## YRu₃AlSb (space group #187)
revTPSS results
remark: doubtful
DOS within ~0.2 eV of EF: 0.886 states/eV per atom

## BaZnBiSb (space group I4/mmm)
LDA results
DOS within ~0.2 eV of EF: 0.207 states/eV per atom

## UPtIn (space group P-62m)
HSE06 results
DOS within ~0.2 eV of EF: 0.335 states/eV per atom
spin polarisation in the vicinity of the Fermi level: 9.77 %
largest atomic spin magnetic moment: 2.003 μ_B

## Ge₃Si₃C₄ (space group #44)
PBEsol results
DOS within ~0.2 eV of EF: 0.138 states/eV per atom

## Ru7Al (space group Fm-3m)
revTPSS results
remark: doubtful
DOS within ~0.2 eV of EF: 1.158 states/eV per atom

## SrAu₂Ga₂ (space group #129)
HSE06 results
DOS within ~0.2 eV of EF: 0.376 states/eV per atom

## α-Sr2VO4 (space group I4/mmm), +1.5% biaxial strain in the (001) plane
mBEEF results
DOS within ~0.2 eV of EF: 0.373 states/eV per atom
spin polarisation in the vicinity of the Fermi level: 99.96 %
largest atomic spin magnetic moment: 1.056 μ_B

## OsRuRh₈ (space group #10)
HSE06 results
DOS within ~0.2 eV of EF: 0.846 states/eV per atom